Computed values

Q: What does r2SCAN give for skippenite (Bi₂TeSe₂)?
A: The bulk modulus is 23 GPa.